Computed values

[TASK] NaMnBi (space group P4/nmm): magnetic moment = 0.00 Bohr magnetons per atom